Computed values

Within r2SCAN, the (0001) surface of Nb2Co3Zn2 (space group R-3m) (12.6 Å film) (remark: doubtful) is found to have an E_vac − EF of 4.67 eV. Within GAM, the (100) surface of K2CaBr4 (space group C2/m) (6.1 Å film) (remark: doubtful: it includes the strain energy of another functional's geometry) is found to have a surface energy of 0.18 J m-2. Within PBEsol, F substituting for O in infinite-layer SrCuO2 (space group P4/mmm) (1 in 16) is found to have a substitutional energy of -1.51 eV. Within PBEsol, NaAsS₂ (space group No. 15) is found to have a polycrystalline shear wave velocity of 2.241 km s⁻¹ and a θD from the mean sound velocity of 265.8 K. Within HSE06, the (110) surface of Zr3Au2In (space group P4/mmm) (8.7 Å film) is found to have an E_vac − EF of 3.88 eV. CsRbSr2Sb2 (space group P4mm) was studied in PET-OMAD-S (machine-learned potential), where its B0 equals 16 GPa. Within PBEsol+DMFT, FeRh₄Si₂(101̄1) (space group No. 166) (3.5 Å thick) is found to have a largest screened d-shell local moment in the paramagnetic phase of 2.901 μ_B and an instantaneous d-shell moment (maximum over sites) of 3.039 μ_B. A 2D slab of Po₂Bi₂S (space group No. 166) (1-layer) was studied in r2SCAN+D3(BJ), where its ionization energy equals 5.09 eV. CuTi₂Te₄ (space group No. 141) was studied in PBEsol+DMFT, where its largest screened d-shell local moment in the paramagnetic phase equals 0.355 μ_B and its instantaneous d-shell moment (maximum over sites) equals 1.585 μ_B. KLiCrO₄ (space group No. 82) was studied in PBEsol+U (remark: doubtful), where its harmonic average of the effective mass of holes over crystal directions equals 5.804 m0. A thin (100)-oriented layer of TaGa₂Al (~11 Å slab cut parallel to {110} of the tetragonal parent structure, with Sn occupying the outermost Al sites) was studied in PBEsol, where its E_vac − EF equals 4.55 eV. Within PBEsol, a thin (0001)-oriented layer of HfTa₂Nb₂ (about 10 Å thick, orientation given in the ordered crystal's axes, with molybdenum in place of the outermost tantalum) is found to have a near-Fermi-level density of states (DOS, window half-width ≈ 0.2 eV) of 1.175 states/eV per atom.